r2SCAN+SOC gives the point defect Si_{C} (site 3 of 3) in Zr8C4O in P-4m2, #115 (substitution level 1/8) a N(E) within ~0.4 eV of E_F of 0.505 states/eV per atom.